HSE06 run on AlCuSiSe4 (I-4) finished: V/N = 22.9 A^3/atom
r2SCAN run on NbTi2Ge2 (P4/mbm), B at an interstitial site (B_{i}) finished: interstitial boron binding energy = 0.17 eV, change in cell volume induced by one extra boron atom = 7.5 Å3, B-induced change in net cell magnetic moment (one atom added) = 0.00 Bohr magnetons